Computed values

compound & method & result \\
\hline
CHCHCHCH adsorbed on Mo(110) & rev-vdW-DF2 & nearest-neighbour C_ads–Mo_surf distance 2.19 Å; nearest-neighbour H_ads–Mo_surf distance 2.09 Å; maximum C–H bond distance in the adsorbate 1.14 Å; longest intra-adsorbate C-C bond length 1.47 Å \\
CH₃C(C)(CH₂)NH₂* on the Mo/N-terminated β-Mo₂N(001) surface & rev-vdW-DF2 & nearest-neighbour C_ads–Mo_surf distance 2.15 Å; nearest-neighbour N_ads–Mo_surf distance 2.24 Å; longest intra-adsorbate C-C bond length 1.54 Å; internal C-N bond length of the adsorbate 1.51 Å \\